* TiZr₂HfSi₄ (space group Pm): DFT-PBE lattice constant a 5.238 Å, lattice constant b 3.761 Å, c 6.884 Å, interaxial angle β in the conventional cell 90.63 deg
* Heusler InAu₂Lu, Pd_{Au}, 1 of 16 replaced: DFT (r2SCAN) lattice constant a 6.851 Å, average of the 8 shortest interatomic distances from the doping site 2.943 Å, relative change in volume per atom -0.498 %
* Ge₂STe (space group Pm): DFT-PBEsol lattice constant a 4.161 Å, lattice constant b 3.961 Å, c 5.804 Å, interaxial angle β in the conventional cell 93.42 deg
* α-tungsten(VI) oxide (space group P4/ncc), N_{O} (next to 1 W), 4.17% N substitution: DFT (r2SCAN) (remark: doubtful: the cells may differ in a second way, such as a distortion that only some of them made, so their differences needn't come from the stated change) lattice constant a 5.290 Å, c 7.834 Å, relative change in volume per atom 0.818 %
* Hf4TaS6Te4 (space group P-3m1), Cl substituting for Te (site 2 of 2), 1 in 16: r2SCAN+D3(BJ) lattice constant a 3.689 Å, c 31.44 Å, average of the 3 shortest interatomic distances from the doping site 2.638 Å, relative change in volume per atom -0.685 %
* Ti2ReB2 (space group P4/mbm), W substituting for Re, 1 in 6: DFT-PBEsol lattice constant a 5.917 Å, c 3.139 Å, average of the 12 shortest interatomic distances from the doping site 2.592 Å, relative change in volume per atom 0.521 %
* CsErSe4 (space group P4/nbm): DFT-PBEsol (remark: not the ground state) lattice constant a 6.134 Å, c 8.989 Å, calculated density 6.050 g/cm³, average nearest-neighbour interatomic distance 2.699 Å, minimum nearest-neighbour distance 2.403 Å
* AlInN₂ (space group P3m1): DFT-PBEsol lattice constant a 3.307 Å, c 5.449 Å, calculated density 5.464 g/cm³, average nearest-neighbour interatomic distance 1.953 Å, mean In–neighbor distance (4 nearest neighbors) 2.115 Å
* WMo (space group Imma): DFT-PBEsol lattice constant a 3.138 Å, lattice constant b 4.443 Å, c 8.892 Å, calculated density 14.99 g/cm³, average nearest-neighbour interatomic distance 2.720 Å, minimum nearest-neighbour distance 2.720 Å
* MgZn2O3 (space group Cm): DFT-PBEsol lattice constant a 11.78 Å, lattice constant b 3.259 Å, c 7.643 Å
* In4N2PAs (space group I-42m): DFT (r2SCAN) lattice constant a 5.510 Å, c 10.95 Å
* CaF2-type cobalt disilicide, Pd_{Co}, 1 of 8 replaced: DFT-PBE lattice constant a 5.407 Å, average of the 8 shortest interatomic distances from the doping site 2.466 Å, relative change in volume per atom 2.765 %
* MoW₂NbSe₈ (space group Imm2), P_{Se} (site 1 of 4), 6.25% P substitution: PBE+D3(BJ) lattice constant a 3.314 Å, lattice constant b 24.95 Å, c 5.745 Å, average of the 3 shortest interatomic distances from the doping site 2.420 Å, relative change in volume per atom -1.268 %
* V₂TiHfO₈ (space group Cm): DFT-PBEsol lattice constant a 10.55 Å, lattice constant b 3.855 Å, c 7.475 Å, calculated density 5.359 g/cm³, average nearest-neighbour interatomic distance 1.862 Å, interaxial angle β in the conventional cell 111.5 deg
* Al₂GaInN₄ (space group Cm): DFT-PBEsol lattice constant a 11.90 Å, lattice constant b 3.223 Å, c 5.604 Å
* Al₇GaAs₈ (space group C2/m): DFT-PBEsol lattice constant a 11.90 Å, lattice constant b 7.508 Å, c 6.513 Å